DFT results

Crystal & Symmetry & System & Method & Electronic density of states near the Fermi level (within about 0.2 eV) [states/eV per atom] \\
\hline
Cu$_{9}$ScCa$_{2}$ & C2/m & (100) slab, 12.2 Å film & GGA-PBEsol & 0.491 \\
RuCrNb$_{2}$N$_{2}$ & P4mm & - & HSE & 0.295 \\